Rb2K4Ni2O5 (P42/mnm)
functional: PBE+U
net magnetic moment: 0.00 μB per atom

KLaSn2O6 (P4/mmm), started as Cm
functional: DFT-PBEsol
volume: 13.4 Å³ per atom

ordered Sn0.6Ge0.1Si0.3 (Cm)
functional: GFN1-xTB (tight binding)
remark: without LO-TO splitting
highest zone-center phonon frequency: 442 cm⁻¹

SnGeSSe, 2D form
functional: PW91
remark: doubtful
ionization potential: 4.81 eV

KSn2Cl5 (I4/mcm)
functional: DFT-r2SCAN
hole mass (harmonic mean over directions): 1.447 m_e

YCuCoP2 (I-4m2), -4.5% uniaxial strain along [001]
functional: DFT-PBE
mean transverse strain: 1.550 %

Ga2Al2P3As (Pm), +2.4% biaxial strain in the (100) plane
functional: rSCAN
calculated smallest direct gap: 1.489 eV

ScAlN2 (R-3m)
functional: DFT-PBE
volume: 10.0 Å³ per atom

6H-silicon carbide (P63mc), started as P63mc (form 2)
functional: DFT-PBE
lowest optical phonon at the zone centre (negative if imaginary): 140.9 cm⁻¹
mean electronic relative permittivity: 7.113
experimental value: electronic permittivity = 6.7 (6H, 300 K)

Mg5Co9P7 (P-6)
functional: SCAN
density of states within about 0.4 eV of the Fermi level: 0.604 states/eV per atom

boron arsenide (P63mc), on the lattice of BP
functional: DFT (LDA)
elastic constant C33: 603.7 GPa
elastic constant C44: 125.3 GPa

CSi5 (P3m1), at 3 GPa
functional: DFT-PBEsol
lattice constant a: 3.529 Å
lattice constant c: 8.980 Å
density: 2.614 g/cm³
mean distance to the nearest neighbour: 2.111 Å
mean distance from the C site to its 4 nearest neighbours: 2.053 Å

ordered NiSi0.25Ge0.75 (Pm), +3% biaxial strain in the (010) plane, other dimensions held
functional: DFT-PBEsol
density of states within about 0.2 eV of the Fermi level: 0.364 states/eV per atom

Ta2VC3 (Immm)
functional: DFT-r2SCAN
remark: doubtful: it includes the strain energy of another functional's geometry
formation energy: -0.64 eV per atom

Sm-123 (samarium barium copper oxide), +2.4% biaxial strain in the (001) plane
functional: DFT-PBEsol
density of states within about 0.4 eV of the Fermi level: 0.720 states/eV per atom
spin polarisation near the Fermi level: 53.19 %
mean in-plane stress, positive in tension: 6.512 GPa

Si3GeO8 (P1)
functional: DFT-r2SCAN
mean electron effective mass: 0.63 electron masses